Calculated properties

Q: What does B2GP-PLYP-D3(BJ)//ωB97X-D3(BJ) give for the dipolar dissociation (DD) channel e⁻ + NOI → I⁻ + [NO]⁺ + e⁻ (gas phase) (remark: not checked against measurements)?
A: The thermochemical threshold energy at 0 K is 6.98 eV.

Q: What does PBE0-D3(BJ)//ωB97X-D3(BJ) give for the gas-phase dissociative ionization e⁻ + CuCl(vtms) → CuCl + SiMe3(vinyl)⁺ + 2 e⁻ (vtms: vinyltrimethylsilane) (remark: not checked against measurements)?
A: The thermochemical threshold energy at 0 K is 10.78 eV.

Q: What does ωB97M-V//ωB97X-D3(BJ) give for the gas-phase dissociative electron attachment e⁻ + Zn(CH2tBu)Cl → ZnCl + CH2tBu⁻ (remark: not checked against measurements)?
A: The thermochemical threshold energy at 0 K is 3.00 eV.

Q: What does ωB97M-V//ωB97X-D3(BJ) give for the ionizing electron–WF(OH) collision producing WF + OH⁺ + 2e in the gas phase (remark: not checked against measurements; a ground state's spin is unsure)?
A: The thermochemical threshold energy at 0 K is 18.57 eV.

Q: What does ωB97M-V//ωB97X-D3(BJ) give for the gas-phase dissociative electron attachment e⁻ + Al(SiMe3)Cl2 → AlCl2⁻ + SiMe3 (remark: not checked against measurements)?
A: The thermochemical threshold energy at 0 K is 0.75 eV.

Task: estimate the CCSD(T)//ωB97X-D3(BJ) result for the gas-phase dissociative ionization e⁻ + EtSH → CH3CH2S + H⁺ + 2 e⁻ (parent molecule: ethanethiol) (remark: not checked against measurements).
Answer: thermochemical threshold energy at 0 K 17.28 eV

Task: estimate the ωB97M-V//ωB97X-D3(BJ) result for PdI⁻ formation by electron attachment to gas-phase PdI2 with loss of a neutral iodine atom (remark: not checked against measurements).
Answer: thermochemical threshold energy at 0 K -0.86 eV

Task: estimate the r²SCAN-D4//ωB97X-D3(BJ) result for the gas-phase ion-pair formation e⁻ + AlMe3 → AlMe2⁺ + CH3⁻ + e⁻ (remark: not checked against measurements).
Answer: thermochemical threshold energy at 0 K 9.64 eV

Q: What does ωB97M-V//ωB97X-D3(BJ) give for the gas-phase dissociative ionization e⁻ + AlMe(Me-amd) → Al(Me-amd) + CH3⁺ + 2 e⁻ (Me-amd: N,N'-dimethylacetamidinato) (remark: not checked against measurements)?
A: The thermochemical threshold energy at 0 K is 11.64 eV.

Task: estimate the r²SCAN-D4//ωB97X-D3(BJ) result for electron-impact ion-pair formation from gas-phase Ga(OH)2 yielding Ga(OH)⁺ and OH⁻ (remark: not checked against measurements).
Answer: thermochemical threshold energy at 0 K 10.16 eV

Q: What does ωB97M-V//ωB97X-D3(BJ) give for the gas-phase dissociative electron attachment e⁻ + HCS → CS + H⁻ (remark: not checked against measurements)?
A: The thermochemical threshold energy at 0 K is 1.39 eV.

Task: estimate the CCSD(T)//ωB97X-D3(BJ) result for the gas-phase ion-pair formation e⁻ + IrCl2Br → IrClBr⁺ + Cl⁻ + e⁻ (remark: not checked against measurements; a ground state's spin is unsure).
Answer: thermochemical threshold energy at 0 K 8.75 eV

Q: What does ωB97M-V//ωB97X-D3(BJ) give for the dissociation of an isolated IrF3(NH2) molecule into IrF2(NH2) and F⁻ upon capture of a free electron (remark: not checked against measurements)?
A: The thermochemical threshold energy at 0 K is 0.24 eV.

Q: What does r²SCAN-D4//ωB97X-D3(BJ) give for the gas-phase dissociative ionization e⁻ + InMe3(C2H4) → InMe3⁺ + C2H4 + 2 e⁻ (remark: not checked against measurements)?
A: The thermochemical threshold energy at 0 K is 8.07 eV.

Q: What does r²SCAN-D4//ωB97X-D3(BJ) give for electron-impact ion-pair formation from gas-phase RuF(NH2) yielding RuF⁺ and NH2⁻ (remark: not checked against measurements)?
A: The thermochemical threshold energy at 0 K is 11.10 eV.

Q: What does ωB97M-V//ωB97X-D3(BJ) give for the reaction CF3OCF=CF2(g) + e⁻ → CF3OCCF2⁺(g) + F⁻(g) + e⁻ (parent molecule: perfluoro(methyl vinyl ether)) (remark: not checked against measurements)?
A: The thermochemical threshold energy at 0 K is 10.80 eV.

Q: What does PBE0-D3(BJ)//ωB97X-D3(BJ) give for the formation of the C⁺/NH⁻ ion pair in electron collisions with free HNC molecules (parent molecule: hydrogen isocyanide) (remark: not checked against measurements)?
A: The thermochemical threshold energy at 0 K is 20.25 eV.

Q: What does r²SCAN-D4//ωB97X-D3(BJ) give for the ionizing electron–Al(OH)3 collision producing Al(OH)2 + OH⁺ + 2e in the gas phase (remark: not checked against measurements)?
A: The thermochemical threshold energy at 0 K is 18.28 eV.

Task: estimate the PBE0-D3(BJ)//ωB97X-D3(BJ) result for the gas-phase dissociative electron attachment e⁻ + GaBr3(py) → GaBr2(py)⁻ (as loosely held pieces) + Br (py: pyridine) (remark: not checked against measurements).
Answer: thermochemical threshold energy at 0 K 1.40 eV

Q: What does PBE0-D3(BJ)//ωB97X-D3(BJ) give for electron-impact cracking of AlH(PH3) gas to Al(PH3)⁺ + H + 2e⁻ (remark: not checked against measurements)?
A: The thermochemical threshold energy at 0 K is 8.34 eV.

Q: What does PBE0-D3(BJ)//ωB97X-D3(BJ) give for the gas-phase dissociative electron attachment e⁻ + GeMe3(NHMe) → GeMe2(NHMe) + CH3⁻ (remark: not checked against measurements)?
A: The thermochemical threshold energy at 0 K is 3.27 eV.

Task: estimate the CCSD(T)//ωB97X-D3(BJ) result for the gas-phase dissociative electron attachment e⁻ + VO(OiPr) → VO + OiPr⁻ (remark: not checked against measurements; some of this molecule's thresholds have a large triples correction).
Answer: thermochemical threshold energy at 0 K 2.39 eV

Q: What does PBE0-D3(BJ)//ωB97X-D3(BJ) give for the gas-phase DEA pathway of AlCl(NCO) with AlCl⁻ as the ionic fragment and NCO as the neutral fragment (remark: not checked against measurements)?
A: The thermochemical threshold energy at 0 K is 2.98 eV.

Q: What does B2GP-PLYP-D3(BJ)//ωB97X-D3(BJ) give for the polar dissociation of an isolated CH2FCH2F molecule by electron impact to isomerized CH2FCH2⁺ and F⁻ (parent molecule: 1,2-difluoroethane) (remark: not checked against measurements)?
A: The thermochemical threshold energy at 0 K is 9.03 eV.

Task: estimate the PBE0-D3(BJ)//ωB97X-D3(BJ) result for the gas-phase ion-pair formation e⁻ + BMe(OEt) → B(OEt)⁺ + CH3⁻ + e⁻ (remark: not checked against measurements).
Answer: thermochemical threshold energy at 0 K 11.28 eV

Task: estimate the r²SCAN-D4//ωB97X-D3(BJ) result for the gas-phase dissociative ionization e⁻ + BOCl → BO⁺ + Cl + 2 e⁻ (remark: not checked against measurements).
Answer: thermochemical threshold energy at 0 K 18.36 eV

Q: What does ωB97M-V//ωB97X-D3(BJ) give for electron attachment to an isolated Al(OAc)3 molecule with dissociation into neutral Al(OAc)2 and the OAc⁻ anion (remark: not checked against measurements)?
A: The thermochemical threshold energy at 0 K is 2.97 eV.

Q: What does B2GP-PLYP-D3(BJ)//ωB97X-D3(BJ) give for the gas-phase ion-pair formation e⁻ + Hf(vinyl)(OMe)3 → Hf(OMe)3⁺ + C2H3⁻ + e⁻ (remark: not checked against measurements)?
A: The thermochemical threshold energy at 0 K is 9.07 eV.

Task: estimate the r²SCAN-D4//ωB97X-D3(BJ) result for the gas-phase ion-pair formation e⁻ + GeH(OMe)3 → GeH(OMe)2⁻ + OCH3⁺ (rearranged) + e⁻ (remark: not checked against measurements).
Answer: thermochemical threshold energy at 0 K 9.01 eV

Q: What does PBE0-D3(BJ)//ωB97X-D3(BJ) give for dissociative electron ionisation of an isolated InH(NH3) molecule into InH⁺, neutral NH3 and 2 outgoing electrons (remark: not checked against measurements)?
A: The thermochemical threshold energy at 0 K is 8.31 eV.

Task: estimate the r²SCAN-D4//ωB97X-D3(BJ) result for the gas-phase dissociative ionization e⁻ + AlH2(NHMe) → AlH2 + NHMe⁺ (rearranged) + 2 e⁻ (remark: not checked against measurements).
Answer: thermochemical threshold energy at 0 K 10.25 eV

Task: estimate the B2GP-PLYP-D3(BJ)//ωB97X-D3(BJ) result for the gas-phase dissociative electron attachment e⁻ + BMe2(NEt2) → BMe(NEt2) + CH3⁻ (remark: not checked against measurements).
Answer: thermochemical threshold energy at 0 K 4.32 eV